DFT results

We ran rev-vdW-DF2 on BOC(CH3)(CHC(CH3)(O))_ad → acac_ad + B_ad on nickel (111) (acac: acetylacetonate) and found that its B–O distance in the transition state, breaking bond is 2.25 Å, its abs(ν_imag) at the TS, rigid slab is 171 cm-1, its Q_ads^TS (Bader, net) is -0.63 e and its ΔE_ZPE‡ for the forward reaction is -0.05 eV.